Computed values

SmCo3Ga2 (space group P6/mmm, #191) was studied in r2SCAN, where its formation energy equals -0.29 eV per atom.